In2GaP2As (Cm, monoclinic) by AM05 → volume per atom 25.0 A^3/atom